Computed values

Crystal & Space group & System & Method & Remark & Result \\
\hline
trigonal NaPSeTe & P3m1, #156 & at 4.5 GPa & rSCAN & - & mean atomic volume 28.0 Å^3/atom \\
monoclinic PbSiBr6 & C2, #5 & on the lattice of PbSiCl6 & PBE+D3(BJ) & - & average nearest-neighbor distance ⟨d_NN⟩ 2.475 Å; average Br-site bond length (first coordination sphere) 2.417 Å \\
hexagonal close-packed Ir & - & - & MEAM (force field) & - & lowest optical phonon frequency at Γ (imaginary shown as negative) 144.3 1/cm \\
trigonal ordered PbSi0.5Ge1.5 & P3m1, #156 & +3% biaxial strain in the (0001) plane, other dimensions held & DFT-PBE & - & average nearest-neighbor distance ⟨d_NN⟩ 2.672 Å; distance from lead to the closest atom in its first coordination shell 2.761 Å; longest Pb–X distance (X = first-shell neighbor) 2.799 Å \\
Zr2HfSnTe8 & - & 2D sheet & DFT-PBE & doubtful & mean density of states in a window of roughly ±0.2 eV centred on E_F 0.313 states/eV per atom \\
orthorhombic W3Re & Immm, #71 & - & DFT-PBEsol & - & mean atomic volume 15.4 Å^3/atom \\
tetragonal Ba3ZrTi2O9 & P4/mmm, #123 & -3.6% biaxial strain in the (001) plane, other dimensions held & PBEsol0 & - & computed direct band gap 4.187 eV \\
tetragonal Sr3HfTiO7 & I4mm, #107 & -2% biaxial strain in the (110) plane & DFT-r2SCAN & - & a-axis lattice constant 4.007 Å; c 20.16 Å; density 6.172 g cm⁻³; average nearest-neighbor distance ⟨d_NN⟩ 2.109 Å; distance from hafnium to the closest atom in its first coordination shell 2.004 Å; longest Hf–X distance (X = first-shell neighbor) 2.064 Å \\
hexagonal GaVC2 & P63mc, #186 & - & DFT-r2SCAN & doubtful: it includes the strain energy of another functional's geometry & formation energy from the elements 0.28 eV/atom \\
trigonal VSnSe4 & P-3m1, #164 & on the lattice of VSnS4 & PBE+D3(BJ) & - & net magnetization 0.16 μ_B/atom \\
triclinic ordered MgBr0.5Cl1.5 & P-1, #2 & - & MACE-MPA-0+D3(BJ) (machine-learned potential) & - & formation energy from the elements -2.02 eV/atom \\
Ti2SnSiO8 & Pmmm & at 8 GPa & SevenNet-0 (machine-learned potential) & - & mean atomic volume 10.3 Å^3/atom \\